DFT results

Compound & Space group & System & Functional & Remark & Result & measured \\
\hline
HfCoIn₅ & P4/mmm, no. 123 & neutral In-site vacancy (12-fold site), 28-site supercell & DFT-HSE06 & - & electronic DOS in a window of about ±0.4 eV centered on the Fermi energy 0.329 states/eV per atom & - \\
URhGa & P-62m, no. 189 & neutral interstitial U, 27-atom supercell, elemental reference states & DFT-PBEsol & - & E_form 2.23 eV & - \\
HgZn2SSe2 & Pm & neutral Zn vacancy (site 1 of 4), 24-atom cell & r2SCAN+rVV10 & - & theoretical maximum gap around the Fermi energy 1.025 eV; theoretical ε(lowest unoccupied) − ε(highest occupied) 0.000 eV & - \\
Nb₂AlC MAX phase & - & Ca at the Nb position, Ca doping level: 6.25% & DFT-r2SCAN & - & electronic DOS in a window of about ±0.4 eV centered on the Fermi energy 0.341 states/eV per atom & - \\
Ta2AgF12 & P-1 & O substituting for F (site 4 of 6), 1 in 24 & r2SCAN+D3(BJ) & - & substitution energy 2.84 eV & - \\
2H-YCuO₂ & - & Li at the Cu position, 1 in every 8 substituted & vdW-DF3-opt1 & doubtful: it includes the strain energy of another functional's geometry & substitution energy -2.07 eV & - \\
FePt₅ (10-10) surface & P-62m, no. 189 & thickness t = 8.2 Å & DFT-HSE06 & - & net spin moment 1.02 μB per atom & - \\
CaSc₂Zn₉ (100) surface & C2/m, no. 12 & thickness t = 4.3 Å & BLYP & doubtful: it includes the strain energy of another functional's geometry & surface formation energy 1.06 J/m2 & - \\
MgIn₂GeO₆ & R3, no. 146 & neutral antisite Mg on the In sublattice (site 1 of 2), 40-site supercell & r2SCAN+D3(BJ)-ATM & - & total spin moment ms of the cell 1 μ_B; max. atomic spin moment ms 0.110 μ_B & - \\
BaGaP₂O₈ & P-3, no. 147 & - & DFT-PBEsol & - & electronic DOS in a window of about ±0.4 eV centered on the Fermi energy 0.663 states/eV per atom & - \\
BaLaRu₂Ge₂ & P4mm, no. 99 & neutral Ge-site vacancy (site 1 of 2), 24-atom supercell, elemental reference states & DFT-PBEsol & - & E_form 3.46 eV & - \\
Zr₄Al (001) surface & I4/m, no. 87 & thickness t = 6.4 Å & DFT-PBEsol & - & WF 3.69 eV & - \\
BaGaAlS₄ & P4/nbm, no. 125 & neutral antisite Ga on the Al sublattice, 28-atom supercell, elemental reference states & DFT-PBEsol & - & E_form 1.00 eV & - \\
BaPtGa3 & I4mm & - & r2SCAN-L & - & electronic DOS in a window of about ±0.2 eV centered on the Fermi energy 0.480 states/eV per atom & - \\
Co₃Pd & - & (0001) slab, thickness ~8 Å, Cu replacing the outermost Pd atoms & PBEsol+SOC & - & electronic DOS in a window of about ±0.2 eV centered on the Fermi energy 0.867 states/eV per atom; max. atomic spin moment ms 1.787 μ_B; max. abs. orbital moment on a single atom 0.093 μ_B & - \\
ZrHf₃TaCo & Imm2, no. 44 & - & SevenNet-0 (machine-learned potential) & - & Debye temperature derived from elastic moduli 119.6 K & - \\
EuFeO₃ (100) surface & Pnma, no. 62 & thickness t = 10.7 Å & DFT-HSE06 & not the ground state & max. atomic spin moment ms 6.113 μ_B & - \\
CaMn₂Bi₂ & P-3m1, no. 164 & Ag at the Mn position, 1 in every 12 substituted & DFT-r2SCAN & doubtful: the moment doesn't fit the electron count, so bands are partly filled on this k-mesh & theoretical maximum gap around the Fermi energy 0.402 eV; theoretical ε(lowest unoccupied) − ε(highest occupied) 0.000 eV & - \\
LaRhGa & P4/nmm, no. 129 & neutral antisite Rh on the La sublattice, 24-site supercell & DFT-PBEsol & - & electronic DOS in a window of about ±0.4 eV centered on the Fermi energy 0.671 states/eV per atom & - \\
BaCuAs & I41md & - & DFT-r2SCAN & - & volume per atom 24.9 A^3/atom & - \\
Sc3InZn2N2 & Amm2 & - & DFT-PBEsol & - & volume per atom 15.3 A^3/atom & - \\
CsLiCl₂ & P4/nmm, no. 129 & Te at the Cl position (6-fold site), 1 in every 16 substituted & DFT-r2SCAN & - & lattice parameter along the a axis 4.943 Å; c lattice constant 9.628 Å; average distance from the dopant atom to the nearest neighboring atom 2.759 Å; change in cell volume per atom 3.052 % & - \\
Zr₆NO & R-3, no. 148 & Se at the N position, 1 in every 4 substituted & mBEEF & doubtful: it includes the strain energy of another functional's geometry & substitution energy 2.54 eV & - \\
Ba₂CuO₄ (001) surface & I4/mmm, no. 139 & thickness t = 19.1 Å & DFT-HSE06 & doubtful & WF 3.55 eV & - \\
V₂WGe₆ & C222, no. 21 & - & DFT-r2SCAN & - & electronic DOS in a window of about ±0.4 eV centered on the Fermi energy 0.439 states/eV per atom & - \\
Ba₂AuCu (010) surface & Amm2, no. 38 & thickness t = 6.8 Å & DFT-r2SCAN & - & WF 2.89 eV & - \\
InAlO₃ & R3, no. 146 & neutral interstitial H, 40-site supercell & DFT-HSE06 & - & theoretical maximum gap around the Fermi energy 3.850 eV; theoretical ε(lowest unoccupied) − ε(highest occupied) 0.000 eV & - \\
Ti₅Si₃ & P6₃/mcm, no. 193 & vanadium at the Ti position (8-fold site), 1 in every 30 substituted & DFT-HSE06 & - & substitution energy -0.15 eV & - \\
Nb₂Se & - & (100) slab, thickness ~14 Å, Sb replacing the outermost Nb atoms & DFT-HSE06 & - & theoretical energy gap 0.00 eV & - \\
TaNb₂Rh₃ & P4/mmm, no. 123 & Hf at the Ta position, 1 in every 4 substituted & HSEsol & - & electronic DOS in a window of about ±0.4 eV centered on the Fermi energy 0.638 states/eV per atom & - \\
HP-clinoenstatite MgSiO₃ & - & Fe at the Si position, Fe doping level: 25% & PBEsol+U & doubtful & theoretical maximum gap around the Fermi energy 1.841 eV & undoped MgSiO3 (enstatite, Pbca): band gap 8.8 eV (300 K, normal-incidence specular reflectance) \\
Fr₂ZnTe₂ & C2/c, no. 15 & Bi at the Te position, 1 in every 12 substituted & N12 & - & theoretical maximum gap around the Fermi energy 1.204 eV; theoretical ε(lowest unoccupied) − ε(highest occupied) 0.000 eV & - \\